Crystal	Symmetry	Functional	Remark	Net magnetic moment [μB/atom]
orthorhombic Hf4PrN6	Cmcm	r²SCAN	4f moments left out	0.00
tetragonal Cu5Sm4P7	I-42m	r²SCAN+rVV10	4f moments left out	0.00